Calculated properties

1. stannite Cu2HgGeTe4 (I-42m): DFT-HSE06 complexity factor of the electrons in HSE06 1.8, electron mass in HSE06, in the lightest direction 0.17 mₑ, electron mass in HSE06, in the heaviest direction 0.19 mₑ, least vertical distance from the electrons' band to the next, near its edge, in HSE06 1.53 eV, assured complexity factor of the electrons in HSE06 0.9, assured density-of-states mass of the electrons in HSE06 0.10 mₑ
2. BaYCuTe3 (Cmcm): DFT-HSE06 complexity factor of the electrons in HSE06 1.2, electron mass in HSE06, in the lightest direction 0.27 mₑ, electron mass in HSE06, in the heaviest direction 0.77 mₑ, least vertical distance from the electrons' band to the next, near its edge, in HSE06 0.49 eV, assured complexity factor of the electrons in HSE06 1.2, assured density-of-states mass of the electrons in HSE06 0.51 mₑ
3. orthorhombic Ba2VN3 (Cmce): DFT-HSE06 complexity factor of the electrons in HSE06 1.6, electron mass in HSE06, in the lightest direction 0.32 mₑ, electron mass in HSE06, in the heaviest direction 2.64 mₑ, least vertical distance from the electrons' band to the next, near its edge, in HSE06 0.10 eV, assured complexity factor of the electrons in HSE06 1.6, assured density-of-states mass of the electrons in HSE06 0.95 mₑ
4. hexagonal GaAlTe2 (P-6m2): DFT-HSE06 complexity factor of the electrons in HSE06 3.5, electron mass in HSE06, in the lightest direction 0.35 mₑ, electron mass in HSE06, in the heaviest direction 0.99 mₑ, least vertical distance from the electrons' band to the next, near its edge, in HSE06 0.23 eV, assured complexity factor of the electrons in HSE06 3.5, assured density-of-states mass of the electrons in HSE06 1.03 mₑ
5. Ag2SiTe2Se (Cmc21): DFT-HSE06 complexity factor of the electrons in HSE06 1, electron mass in HSE06, in the lightest direction 0.10 mₑ, electron mass in HSE06, in the heaviest direction 0.25 mₑ, least vertical distance from the electrons' band to the next, near its edge, in HSE06 0.63 eV, assured complexity factor of the electrons in HSE06 1, assured density-of-states mass of the electrons in HSE06 0.16 mₑ
6. HgIn2S4 (Fd-3m): DFT-HSE06 complexity factor of the electrons in HSE06 0.9, electron mass in HSE06, in the lightest direction 0.11 mₑ, electron mass in HSE06, in the heaviest direction 0.11 mₑ, least vertical distance from the electrons' band to the next, near its edge, in HSE06 0.82 eV, assured complexity factor of the electrons in HSE06 0.9, assured density-of-states mass of the electrons in HSE06 0.10 mₑ
7. BiAl(BO3)2 (C2): DFT-HSE06 complexity factor of the electrons in HSE06 0.9, electron mass in HSE06, in the lightest direction 1.06 mₑ, electron mass in HSE06, in the heaviest direction 2.87 mₑ, least vertical distance from the electrons' band to the next, near its edge, in HSE06 1.47 eV, assured complexity factor of the electrons in HSE06 0.9, assured density-of-states mass of the electrons in HSE06 1.60 mₑ
8. diamond-cubic Ge: DFT-HSE06 complexity factor of the electrons in HSE06 10.0, electron mass in HSE06, in the lightest direction 0.12 mₑ, electron mass in HSE06, in the heaviest direction 0.12 mₑ, least vertical distance from the electrons' band to the next, near its edge, in HSE06 2.21 eV, assured complexity factor of the electrons in HSE06 1, assured density-of-states mass of the electrons in HSE06 0.06 mₑ